First-principles data

| compound | space group | case | method | remark | result |
|---|---|---|---|---|---|
| C-type Sc2O3 | - | substitutional Mg on the Sc site next to interstitial H, charge 0, on the Sc site with 6 O at 2.08 to 2.16 Å, atom: O with 3 Sc at 2.05 to 2.13 Å and 1 Mg at 2.09 Å, 2.1 Å from the defect | r2SCAN ΔSCF | such values missed their lab check | O 1s core-level binding energy shift from the defect-free crystal -0.27 eV; O 1s BE shift due to initial-state effects, relative to the perfect lattice -0.36 eV; final-state relaxation contribution to the O 1s BE shift from the perfect-lattice value 0.09 eV |
| atomic I adsorbed on Co/Si-terminated CoSi(100) precovered with 2.6 acac per nm² | - | 1.56 nm² cell, acac: acetylacetonate | rev-vdW-DF2 | this method missed its lab check on clean surfaces; the layer rearranges into a higher form than its reference, and a lower one may exist | binding energy to the surface (negative if bound) -2.24 eV |
| AlN (P63mc) with P on 2.78% of the N sites (1.3×10²¹ cm⁻³) | - | periodic array of neutral dopants, at the undoped r2SCAN lattice | r2SCAN | not checked against measurements | mean stress-free linear lattice strain 0.697 %; c-axis lattice strain upon cell relaxation 0.721 %; lattice strain perpendicular to the c axis upon cell relaxation 0.685 %; solute lattice expansion coefficient (linear strain per solute number density) 5.22 Å3; computed ΔE_g from dopant-induced strain only -0.190 eV |
| a-Sn-Zn-O (Sn:Zn = 1:2) containing an H_i defect | - | 154-atom sample no. 2 | HSE06 (relaxed in HSE06) | a learned potential made the glass; not checked against measurements; the RPA puts such levels lower in energy; corrected for the glass's own relaxation | (+1/-1) CTL below the CBM (minimum-energy site for each charge, hydridic H only at -1) -0.67 eV; energy separation E_C − E_T for the +1/-1 transition between the lowest-energy sites of the two charge states -0.28 eV |
| subsurface interstitial H under the Rh(100) surface | - | the most weakly bound atom of an adsorbed layer of 10.4 H atoms/nm² (6 per cell), with the others left on the surface, most stable site 2.15 to 4.3 Å deep | rev-vdW-DF2 | - | lowest of the three H normal-mode frequencies in a rigid host 587 cm^-1; H local vibrational mode (LVM) frequency, middle of three, host frozen 632 cm^-1; vibrational wavenumber of H in the frozen host (highest of its three modes) 643 cm^-1 |
| attack of two HF molecules in water that cleaves the Mo–O bond of MoO2(OH)-OMoO2OH (a molecular model of MoO3) | - | 3 further explicit waters, etchant at 1 mol/L, its parts already together, a path on which the metal first binds the new group | LC-ωPBE-D3(BJ)/SMD//B3LYP-D4 | this method missed its lab check; the change with temperature is unreliable; a lower path may exist; the metal has fewer neighbors than in many solids, so may react far more easily than its film; the metal may hold too few waters; ωB97M-V's barriers on metals are below measured ones; forms with a further bridge, which can be much lower, were left out | log10 of the per-bond transition state theory rate in s⁻¹ at 80 °C with 1 M preformed etchant complex 7.8 |
| Si(111) with a monolayer of H (one on each outermost Si atom) | - | etch step (*Si)GeH(OH)2 + H(g) → *Si• + GeH2(OH)2(g) (H• breaking the last Ge-Si back bond, from the Ge side), 1.15 nm² cell | HSE06-D3(BJ)//r2SCAN+rVV10 | not checked against measurements | ΔE_rxn with reactants and products at infinite separation -0.60 eV; final-state energy relative to the separated reactants (products still adsorbed) -0.91 eV; desorption energy E_des of the volatile product 0.31 eV |
| Ag | Fm-3m, no. 225 | in tension along [111], other stresses relaxed | r2SCAN | past the first instability in r2SCAN | true stress at 22.5% elongation 12.3 GPa; true stress at 23.8% elongation 12.1 GPa; true stress at 25% elongation 11.8 GPa |
| AlN(0001) that is otherwise H-covered | - | reaction B(C2H5)3(g) + NH2* → NH(B(C2H5)2)* + C2H6(g) (exchange with a surface group; the two bonds swap partners) at a surface Al atom, H on three top atoms in four, a neighbouring Al bears H, 1.00 nm² cell | transition-state theory on rev-vdW-DF2//r2SCAN+rVV10 | not checked against measurements; the surface rearranged as it relaxed | log10(k_f/s⁻¹) at 1100 °C starting from the adsorbed pre-reaction complex 8.6; log10(k_f/s⁻¹) at 1350 °C starting from the adsorbed pre-reaction complex 9.3; log10(k_f/s⁻¹) at 1600 °C starting from the adsorbed pre-reaction complex 9.9 |
| 4H-SiC | - | Si antisite on the C site next to a Si antisite on the C site, 4H polytype, charge +1, spin 1/2, on the hexagonal site of C and the hexagonal site of C, about Cs symmetry, nucleus: Si with 2 C at 1.81 Å and 2 Si at 2.17 Å, 2.17 Å from the atom with the most spin | r2SCAN on HSE06 geometries | the isotropic part lacks core polarization | isotropic part of the ²⁹Si hyperfine tensor -38.0 MHz; anisotropic part b of the silicon-29 hyperfine interaction (where A∥ = a + 2b) -23.1 MHz |
| single Sr atom on S-deficient freestanding monolayer 1T-TiS2, one S atom removed from the top surface | - | - | HSE06+rVV10 on r2SCAN+rVV10 geometries | not checked against measurements | energy barrier for penetration through the sheet from above, measured from the landing site 2.86 eV; penetration barrier from below, relative to the landing site 3.04 eV |
| rutile GeO2 | P42/mnm | Ir on Ge's site, charge 0, spin 1/2, about D2h symmetry, nucleus: Ge with 6 O at 1.86 to 1.91 Å, 3.46 Å from the atom with the most spin, mean of 4 alike | r2SCAN on HSE06 geometries | - | nuclear quadrupole coupling constant C_Q of ⁷³Ge 16.3 MHz; Voronoi spin population of the atom -0.001 electrons |
| amorphous In2O3 | - | O atom (bonded to 3 In at 2.08 to 2.23 Å), defect-free, quenched sample 7 | HSE06 on r2SCAN geometries | such values missed their lab check; a learned potential made the glass | ¹⁷O quadrupole coupling constant (C_Q) -3.64 MHz |
| alpha-Al2O3 | R-3c, no. 167 | substitutional Zr on the Al site next to substitutional Zr on the Al site, charge -1, spin 1/2, about Ci symmetry, nucleus: Al with 6 O at 1.85 to 2.00 Å, 2.91 Å from the atom with the most spin, mean of 2 alike | r2SCAN on HSE06 geometries | - | ²⁷Al nuclear quadrupole coupling constant (NQCC) 2.55 MHz; Voronoi spin population of the atom 0.003 electrons |
| reaction HF + Si(OH)3(SiH2PH2) → SiF(OH)3 + SiH3(PH2) in aqueous solution | - | undissociated molecules at 1 mol/L in pure water, no explicit solvent | ωB97M-V/SMD//B3LYP-D4 | checked against only a few measurements; the continuum hydrates HF too weakly | Δ_rG(25 °C) -161.9 kJ/mol; electronic reaction energy -149.8 kJ/mol |
| Mo-for-Ru substitution at the CSL interface of RuAl(110) and WC-type TaN(0001) (Ta-terminated) | - | one solute atom per 1.51 nm², matched at 6:10 surface cells, rotated by 24.7°, TaN strained by 1.6% and -0.5% | r2SCAN | not checked against measurements; an idealized interface, with no sites tried inside the TaN; its electronic state is unsure; the host has moments that may be an artifact; the conductor would break within itself first | free-surface segregation energy from a substitutional site in bulk RuAl (negative if bound), solute on the RuAl fracture surface -0.94 eV |
| atomic I adsorbed on Al/Cu-terminated θ-CuAl2(101) | - | - | detailed balance with unit sticking on r2SCAN+rVV10//rev-vdW-DF2 | the same calculation in rev-vdW-DF2 missed its lab check on binding energies | log10 of the rate constant for desorption in s⁻¹ at 200 °C -17.7; log10 of the rate constant for desorption in s⁻¹ at 300 °C -12.2; log10 of the rate constant for desorption in s⁻¹ at 400 °C -8.4 |
| borosilicate glass with an atomic ratio B:Si = 4:15 (modeled as Si30B8O72) | - | reaction B-O + HCl → B-Cl + H-O of one molecule with one B-O bond, at one 1.36 Å bond picked as typical, with the attacked B bonded to 3 O, and the leaving O to 1 B and 1 Si at an angle of 143° to the bond | rev-vdW-DF2 on r2SCAN+rVV10 geometries | barely checked against measurements; the glass is a bond-switching model; probably about 0.2 eV too low, to judge by coupled cluster on molecules; the highest of 2 saddles | energy of the transition state with respect to the separated reactants (free molecule and glass) 0.93 eV; reaction barrier measured from the molecule's most stable state beside the bond 0.98 eV |
| a-InGaZnO (In:Ga:Zn = 10:1:1) | - | O atom (neighbours In at 2.07 Å (which has 5 O), In at 2.19 Å (5 O), In at 2.29 Å (5 O), In at 2.43 Å (6 O); 3.05 Å from the defect) at an O vacancy with one H 3.1 Å away (charge -1; as H on metal; the missing O was bonded to 4 In; the metals nearest to the vacant site are In at 1.7 Å, In at 1.9 Å, In at 2.2 Å, In at 3.1 Å and In at 3.7 Å) | HSE06 on r2SCAN geometries | such values missed their lab check; a learned potential made the glass; it may ionize in a larger cell; metals trap two of the electrons, and in HSE06 such forms are almost never as stable as charge +1 | ¹⁷O quadrupole coupling constant (C_Q) 2.92 MHz; quadrupole asymmetry parameter η 0.66 |
| fluorinated monoclinic HfO2(001) surface bearing 7.6 bridging F/nm², after 3.8 O/nm² were each substituted by 2 F | - | reaction O(surface) + 2 HF(g) → 2 F(surface) + H2O(g), 1.05 nm² cell | rev-vdW-DF2//r2SCAN+rVV10 | not checked against measurements; the starting surface has a lower form | mean differential reaction energy over the range from zero to this coverage -1.59 eV; ΔE_r averaged over the coverage interval starting at 2.8 nm⁻² and ending at this coverage -1.48 eV |
| amorphous gallium zinc oxide with an atomic Ga:Zn ratio of 2:1 | - | Ga atom (bonded to 4 O at 1.79 to 1.92 Å) (the higher in coupling of 2 such), defect-free, quenched sample 7 | HSE06 on r2SCAN geometries | such values missed their lab check; a learned potential made the glass; the sign means little, as η is near 1 | C_Q(⁷¹Ga) -21.0 MHz |
| N on Si's site near the interface of nitrided SiO2 on Si(001) | - | 7.6 Å into the Si from interface 1 | HISS | one site in one model; shallow levels aren't counted | equilibrium charge state at E_F = E_VBM of Si 1 e; charge state of lowest formation energy at the Si conduction band minimum -1 e |
| amorphous indium gallium oxide with an atomic In:Ga ratio of 1:5 | - | Ga atom (with a share of the trapped electrons; neighbours O at 1.88, 1.91 and 1.93 Å; nearest metal In at 2.66 Å; 1.38 Å from the defect) at an O vacancy (charge 0; the missing O was bonded to 1 In and 2 Ga; nearest metals Ga at 1.4 Å, In at 2.0 Å, Ga at 2.7 Å, Ga at 2.9 Å and Ga at 3.3 Å) | LAK ΔSCF on r2SCAN geometries | not checked against measurements; a learned potential made the glass | Ga 2p XPS binding energy shift vs. the mean over Ga atoms in the defect-free film -0.52 eV |
| zinc-blende AlP | F-43m | Ru on Al's site, charge +1, no free-carrier scattering, 1e20 defects/cm³ | PBEsol (partly with r2SCAN force constants) + T-matrix and Boltzmann transport | the same calculation in r2SCAN missed its lab check on dopants that give free carriers; the defect's scattering is probably a little low | mean phonon-defect scattering rate at 1 THz (force-constant perturbation only) 0.011 ns⁻¹; mean phonon-defect scattering rate at 1.5 THz (force-constant perturbation only) 0.083 ns⁻¹; mean phonon-defect scattering rate at 2 THz (force-constant perturbation only) 0.56 ns⁻¹; mean phonon-defect scattering rate at 3 THz (force-constant perturbation only) 12 ns⁻¹; mean phonon-defect scattering rate at 4 THz (force-constant perturbation only) 30 ns⁻¹; mean phonon-defect scattering rate at 6 THz (force-constant perturbation only) 38 ns⁻¹ |
| α-quartz SiO2 | - | substitutional P on the Si site next to substitutional Sn on the Si site, charge 0, spin 1/2, about C1 symmetry, nucleus: O with 1 P at 1.49 Å and 1 Sn at 2.17 Å, 2.17 Å from the atom with the most spin | HSE06 | - | atomic p spin population ρ_p (PAW sphere) 0.093 electrons |
| a Ga vacancy near the interface of SiO2 on the polar faces of GaN | - | 1.2 Å into the GaN from interface 2, the N face, (000-1), of GaN against SiO2, at a site bonded to 4 N | TASK | one site in one model; the defect moves or rebonds away from this site; includes a wider rearrangement of the stack; not converged with the cell's size; an unsure charge correction; the same calculation in HSE06 missed its lab check | E_t − E_v (0/-3), GaN 1.67 eV |
| the third intermediate in the aqueous cleavage of the Si-N bond of Si(NH2)2(OH)-NHSiH3 (a cluster model of silicon nitride) by H3PO4 | - | 4 further explicit waters, etchant at 1 mol/L, associative path; at this point: adduct | ωB97M-V/SMD//B3LYP-D4 | - | Si-N Wiberg bond order (bond to the leaving group) 0.64; charge of the central Si in Knizia's intrinsic atomic orbital scheme 1.75 e; charge of the departing N atom in the intrinsic atomic orbital basis -1.16 e |
| rhombohedral LaAlO3 | R-3c, no. 167 | substitutional Mg on the Al site next to an O monovacancy, charge +1, atom: O with 1 Al at 1.83 Å, 1 Mg at 1.90 Å and 4 La at 2.51 to 2.86 Å, 1.9 Å from the defect | HSE06 ΔSCF on r2SCAN geometries | such values missed their lab check | O 1s core-level binding energy shift from the defect-free crystal -0.08 eV |
| TiN(001)/m-ZrO2(010)/TiN(001) stack with 5.5 extra O atoms per nm² | - | Ti atom (bonded to 1 O at 1.83 Å, 4 N at 1.95 to 2.23 Å and 1 F at 2.36 Å; bonded to the added F; in the electrode's outer plane) at F on N's site (in the electrode's outer plane) in a stack | r2SCAN ΔSCF | atoms' shifts narrowly missed their lab check; one small model of the interface | Ti 2p3/2 XPS peak position in binding energy (E_F = 0, calibrated to one measured peak) 455.72 eV; Ti 2p CLS vs. the average BE in the defect-free electrode interior 0.68 eV |
| pristine tungsten (110) substrate | - | surface W atom (bonded to 10 W, and to Cl of the adsorbate; level with the adsorbate-free surface's top heavy atom; one of 6 alike) beside reacted InCl3 (split into In (on W) and 3 × Cl (on W)), coverage 0.88 per nm² | RPBE ΔSCF on r2SCAN+rVV10 geometries | its lab check passed, but had no case like this; other products may be lower | BE(W 4f7/2) relative to the Fermi edge with single-line experimental calibration 31.21 eV; W 4f7/2 core-level shift with respect to the substrate line -0.18 eV |
| a-In-Si-O (In:Si = 14:1) containing an H_i defect | - | Fermi level at the conduction band minimum, against ½H2 | HISS | a learned potential made the glass; the activation energy is too high, to judge by measurements on In-Ga-Zn oxides | sample-to-sample standard deviation of the sum of the lowest formation energy and the long-range migration barrier, charge state +1 0.09 eV |
| HfSiO4 | I4_1/amd, no. 141 | Si antisite on the Hf site, net spin 0 μB at charge 0 and 1 μB at charge -1 | HSE06 | such values missed their lab check | reorganization energy in charge state 0, from the optimized geometry of charge state -1 2.26 eV; mean number of phonons emitted (Huang–Rhys factor) on relaxing in charge state 0 from the charge -1 geometry 50; effective phonon frequency ħΩ for charge state 0 in the 0/-1 configuration coordinate diagram 42 meV; reorganization energy in charge state -1, from the optimized geometry of charge state 0 1.90 eV; mean number of phonons emitted (Huang–Rhys factor) on relaxing in charge state -1 from the charge 0 geometry 74; effective phonon frequency ħΩ for charge state -1 in the 0/-1 configuration coordinate diagram 22 meV |